First-principles data

Q: What does LDA+U give for VNbF6 in I4/mmm, No. 139?
A: The electronic density of states near the Fermi level (within about 0.4 eV) is 0.555 states/eV per atom and the maximum local spin moment is 2.502 μB.

Q: What does r2SCAN meta-GGA give for ScGaAlN3 in P-3m1?
A: The directional harmonic mean hole mass ⟨1/m_h*⟩⁻¹ is 0.633 mₑ.

Q: What does PET-MAD-S 1.6 (machine-learned potential) give for InKF2Cl2 in P4/mmm, No. 123?
A: The volume is 23.6 Å³ per atom.

Q: What does HSE06 hybrid DFT give for BiAgO2 in R-3m, No. 166 (remark: doubtful: it includes the strain energy of another functional's geometry)?
A: The total-energy difference E − E_C2/m is 51.77 meV per atom.

Q: What does rVV10 give for AsOF in Pna2_1, No. 33 (+3% uniaxial strain along [001], other dimensions held) (remark: doubtful: it relaxed to a cell whose proportions differ from the given one's by over 8%)?
A: The E_strain is 1.034 meV per atom and the stress along the uniaxial loading direction (positive for tension) is 0.687 GPa.

Q: What does PET-OMat-S (machine-learned potential) give for Au3RhIr2Fe6 in C2/m, No. 12?
A: The ΔH_f is 0.07 eV per atom.

Q: What does DFT (PBEsol) give for AlFe4Ge3 in Im-3m, No. 229?
A: The longitudinal wave velocity of the polycrystalline aggregate is 6.306 km s⁻¹, the transverse acoustic velocity v_T in polycrystalline form is 3.371 km s⁻¹ and the elastic-constant Debye temperature T_D is 498.1 K.

Q: What does r2SCAN meta-GGA give for Cu2WTiGe4 in P4mm, No. 99 (remark: doubtful)?
A: The phonon-limited in-plane resistivity ρ_ab at room temperature is 117.9 micro-ohm cm, the phonon-limited resistivity along the c axis at room temperature is 162.8 micro-ohm cm, the EPC constant λ is 0.539 and the electron mean free path λ (300 K) is 4.320 nm.

Task: estimate the r2SCAN+SOC result for BaCu in P63/mmc.
Answer: volume 35.8 Å³ per atom

Q: What does PET-MAD-S 1.6 (machine-learned potential) give for Al2GaB2N5 in Cm, No. 8 (+1.8% shear strain between [001] and [010])?
A: The softest optical mode frequency at q = 0 (negative if unstable) is 181.2 1/cm.

Q: What does r2SCAN meta-GGA give for Pt2HfMg in Fm-3m, No. 225 (remark: without LO-TO splitting)?
A: The highest optical phonon frequency at Γ is 271 1/cm.

Task: estimate the r2SCAN meta-GGA result for RuCuCaSi2 in I-4m2, No. 119 (remark: doubtful; without LO-TO splitting).
Answer: highest optical phonon frequency at Γ 366 1/cm

Q: What does HSE06 hybrid DFT give for delafossite copper indium oxide in R-3m, No. 166 (+1.5% uniaxial strain along [11-20])?
A: The theoretical energy gap is 1.69 eV.

In the lab, unstrained CdSe (sphalerite, F-43m) shows a band gap of 1.7 eV (300 K, direct).
Q: What does TASK give for zinc blende cadmium selenide (-1.6% uniaxial strain along [111])?
A: The theoretical energy gap is 1.88 eV.

Task: estimate the DFT (PBEsol) result for Al7As4Sb3 in R3m.
Answer: ΔH_f -0.26 eV per atom

Q: What does HSE06 hybrid DFT give for Fe3CrZr2 in R-3m, No. 166 (remark: not the ground state; doubtful)?
A: The volume is 16.7 Å³ per atom.